{"formula": "SnGeO2", "sg": "No. 129", "case": "+0.8% isotropic strain within the (001) plane", "xc": "rev-vdW-DF2", "strain energy E_s [meV per atom]": 1.014, "mean in-plane stress (negative in compression) [GPa]": 1.472}
{"formula": "NbMnCoAl", "sg": "No. 216", "case": "-1.5% isotropic strain within the (001) plane", "xc": "DFT-PBE", "remark": "doubtful: it includes the strain energy of another functional's geometry", "strain energy E_s [meV per atom]": 16.52}
{"formula": "KAs4O6I", "sg": "No. 191", "case": "+1.5% isotropic strain within the (0001) plane", "xc": "PET-OMat-S (machine-learned potential)", "strain energy E_s [meV per atom]": 4.424, "mean in-plane stress (negative in compression) [GPa]": 2.307}
{"formula": "GeSiCSn", "sg": "P3m1", "case": "-2.4% uniaxial strain along [11-20]", "xc": "PET-OMat-S (machine-learned potential)", "strain energy E_s [meV per atom]": 4.979, "σ_uniaxial (tensile > 0) [GPa]": -3.531}
{"formula": "Fe2Co3Ni3", "sg": "No. 99", "case": "+0.5% axial strain in the [001] direction", "xc": "MACE-MPA-0 (machine-learned potential)", "strain energy E_s [meV per atom]": 0.112, "σ_uniaxial (tensile > 0) [GPa]": 0.657}
{"formula": "AlVC2", "sg": "No. 156", "case": "+2% isotropic strain within the (0001) plane", "xc": "PET-OMat-S (machine-learned potential)", "strain energy E_s [meV per atom]": 10.20, "mean in-plane stress (negative in compression) [GPa]": 7.041}
{"formula": "CaPd2Ge2", "sg": "I4/mmm", "case": "-1.5% biaxial strain in the (001) plane", "xc": "DFT-PBEsol", "remark": "doubtful", "strain energy E_s [meV per atom]": 2.429}
{"formula": "NiAgAl3", "sg": "No. 156", "case": "+2.4% isotropic strain within the (0001) plane", "xc": "EAM (force field)", "remark": "doubtful: it relaxed to a cell whose proportions differ from the given one's by over 8%", "strain energy E_s [meV per atom]": 2.092, "mean in-plane stress (negative in compression) [GPa]": 0.635}
{"formula": "RbGaO2", "sg": "No. 227", "case": "+1% isotropic strain within the (001) plane", "xc": "DFT-PBEsol", "strain energy E_s [meV per atom]": 0.393}
{"formula": "Sb2S3", "sg": "No. 166", "case": "-1% isotropic strain within the (0001) plane", "xc": "r²SCAN0+D4", "remark": "doubtful: it includes the strain energy of another functional's geometry", "strain energy E_s [meV per atom]": -0.262}
{"formula": "AgCuCl2", "sg": "No. 156", "case": "+2.4% (0001) biaxial strain, out-of-plane dimension fixed", "xc": "GFN1-xTB (tight binding)", "strain energy E_s [meV per atom]": 7.687, "mean in-plane stress (negative in compression) [GPa]": 2.095}
{"formula": "Mg2ZnO3", "sg": "No. 164", "case": "+1% axial strain in the [0001] direction", "xc": "rigid-ion Morse (force field)", "strain energy E_s [meV per atom]": 0.804, "σ_uniaxial (tensile > 0) [GPa]": 2.765}